When the RuCuAl2(110) surface [P4/mmm] (8.6 Å film) is calculated with PBEsol, the average nearest-neighbour interatomic distance is 2.531 Å, the z_max − z_min of the slab's atomic positions is 6.522 Å and the minimum distance between any two atoms is 2.477 Å. When the Ga2GeSiO7(010) surface [Cm] (12.2 Å film) is calculated with PBE, the calculated Eg^dir is 2.041 eV.